Simulation summary

Task: estimate the r2SCAN meta-GGA result for Fr3LiIrO4 (space group C2/c).
Answer: average net Bader charge per Fr atom 0.84 e, average net Bader charge per Li atom 0.89 e, average net Bader charge per Ir atom 1.36 e and average net Bader charge per O atom -1.19 e

Task: estimate the r2SCAN meta-GGA result for Pa(SeO3)2F (space group C2/c, No. 15).
Answer: average net Bader charge per Pa atom 3.17 e, average net Bader charge per Se atom 2.19 e, average net Bader charge per O atom -1.14 e and average net Bader charge per F atom -0.70 e

Q: What does r2SCAN meta-GGA give for SrIrZn3 (space group C2/m)?
A: The average net Bader charge per Sr atom is 1.37 e, the average net Bader charge per Ir atom is -1.48 e and the average net Bader charge per Zn atom is 0.04 e.

Q: What does r2SCAN meta-GGA give for V4NiRh4 (space group I4/mmm)?
A: The average net Bader charge per V atom is 0.86 e, the average net Bader charge per Ni atom is -0.19 e and the average net Bader charge per Rh atom is -0.81 e.

Task: estimate the r2SCAN meta-GGA result for Sr12Ag5In (space group Immm, No. 71).
Answer: average net Bader charge per Sr atom 0.97 e, average net Bader charge per Ag atom -1.76 e and average net Bader charge per In atom -2.82 e

Task: estimate the r2SCAN meta-GGA result for KRa4F10 (space group I4/m, No. 87).
Answer: average net Bader charge per K atom 0.90 e, average net Bader charge per Ra atom 1.77 e and average net Bader charge per F atom -0.80 e

Q: What does r2SCAN meta-GGA give for Ca5Au6Zn (space group Immm, No. 71)?
A: The average net Bader charge per Ca atom is 1.39 e, the average net Bader charge per Au atom is -1.23 e and the average net Bader charge per Zn atom is 0.42 e.

Q: What does r2SCAN meta-GGA give for Ba2PdZn3Sn4 (space group P-4m2, No. 115)?
A: The average net Bader charge per Ba atom is 1.25 e, the average net Bader charge per Pd atom is -0.75 e, the average net Bader charge per Zn atom is -0.13 e and the average net Bader charge per Sn atom is -0.34 e.

Task: estimate the r2SCAN+rVV10 result for C15H12N2OS (space group P-1, No. 2).
Answer: average net Bader charge per C atom 0.16 e, average net Bader charge per H atom 0.10 e, average net Bader charge per O atom -1.21 e, average net Bader charge per N atom -1.31 e and average net Bader charge per S atom 0.25 e

Task: estimate the r2SCAN+rVV10 result for Ba6Sb2I3Cl (space group C2/m, No. 12).
Answer: average net Bader charge per Ba atom 1.27 e, average net Bader charge per Sb atom -1.91 e, average net Bader charge per I atom -0.94 e and average net Bader charge per Cl atom -0.98 e

Task: estimate the r2SCAN+rVV10 result for Cs3Sc2US6 (space group C2/m, No. 12).
Answer: average net Bader charge per Cs atom 0.77 e, average net Bader charge per Sc atom 1.88 e, average net Bader charge per U atom 1.98 e and average net Bader charge per S atom -1.34 e

Task: estimate the r2SCAN meta-GGA result for Ca2TiRh5B2 (space group P4/mbm, No. 127).
Answer: average net Bader charge per Ca atom 1.30 e, average net Bader charge per Ti atom 1.44 e, average net Bader charge per Rh atom -0.77 e and average net Bader charge per B atom -0.10 e

Task: estimate the r2SCAN+rVV10 result for CaAsI (space group P21/m, No. 11).
Answer: average net Bader charge per Ca atom 1.45 e, average net Bader charge per As atom -0.67 e and average net Bader charge per I atom -0.78 e

Q: What does r2SCAN meta-GGA give for CaYIrGe2 (space group C2/m)?
A: The average net Bader charge per Ca atom is 1.36 e, the average net Bader charge per Y atom is 1.72 e, the average net Bader charge per Ir atom is -1.54 e and the average net Bader charge per Ge atom is -0.77 e.

Q: What does r2SCAN meta-GGA give for Sr8Ca (space group I4/mmm, No. 139)?
A: The average net Bader charge per Sr atom is 0.16 e and the average net Bader charge per Ca atom is -1.26 e.

Task: estimate the r2SCAN meta-GGA result for FeNi2 (space group Pnma, No. 62).
Answer: average net Bader charge per Fe atom 0.45 e and average net Bader charge per Ni atom -0.22 e